Nd-doped tetragonal (P42/nmc) HfO₂ with Nd on 12.5% of cation sites and compensating vacancies on 3.12% of O sites, zero stress, one Hf₂₈Nd₄O₆₂ special quasirandom structure (SQS) by r2SCAN+rVV10 (remark: the tetragonal cell is distorted, and is tetragonal only on average) -> mean qB(Nd) 2.21 e, mean qB(Hf) 2.73 e, mean qB(O) -1.38 e
Si-Si cleavage reaction between F⁻(aq) and the Si(SiH₃)F₂-SiH₃ cluster model of silicon, extra explicit waters: 3, etchant: 1 M, mechanism: associative by ωB97M-V/C-PCM//B3LYP-D4 (remark: this method missed its lab check; the change with temperature is unreliable) -> log10 k (Eyring, per bond, k in s⁻¹, 80 °C, 1 M etchant) 4.6